formula  symmetry  theory  result
GeNTe  No. 12  r2SCAN+rVV10  N NQCC (absolute value) 5.59 MHz; highest ν_NQR(N) 4.22 MHz; electric field gradient Vzz at Te -0.72 ×10²¹ V/m²; electric field gradient asymmetry η at the tellurium nucleus 0.22
Cs3ICl2  P-3m1  r2SCAN+rVV10  Cl NQCC (absolute value) 0.640 MHz; highest ν_NQR(Cl) 0.320 MHz
As3LaMn3Na3O15  No. 176  r2SCAN+U  La NQCC (absolute value) 64.5 MHz; highest ν_NQR(La) 13.8 MHz; electric field gradient Vzz at Mn -1.75 ×10²¹ V/m²; electric field gradient asymmetry η at the manganese nucleus 0.46; Mn NQCC (absolute value) 13.9 MHz; highest ν_NQR(Mn) 4.02 MHz
GaGe5MgMn6  No. 8  r2SCAN  Ga NQCC (absolute value) 6.30 MHz; highest ν_NQR(Ga) 3.21 MHz
MnO6Sn2Zn  No. 146  r2SCAN+U  Mn NQCC (absolute value) 23.2 MHz; highest ν_NQR(Mn) 6.97 MHz
CrO6ScSr3  No. 167  r2SCAN+U  Sc NQCC (absolute value) 32.8 MHz; highest ν_NQR(Sc) 7.02 MHz; electric field gradient Vzz at Cr -0.93 ×10²¹ V/m²; electric field gradient asymmetry η at the chromium nucleus 0.00; Cr NQCC (absolute value) 3.37 MHz; highest ν_NQR(Cr) 1.69 MHz
AlB2Cr2  No. 127  r2SCAN  Al NQCC (absolute value) 0.743 MHz; highest ν_NQR(Al) 0.223 MHz; electric field gradient Vzz at B -0.28 ×10²¹ V/m²; electric field gradient asymmetry η at the boron nucleus 0.52; B NQCC (absolute value) 0.272 MHz; highest ν_NQR(B) 0.142 MHz
Ac2InMnO6  No. 12  r2SCAN+U  In NQCC (absolute value) 163 MHz; highest ν_NQR(In) 26.8 MHz; electric field gradient Vzz at Ac 21.3 ×10²¹ V/m²; electric field gradient asymmetry η at the actinium nucleus 0.90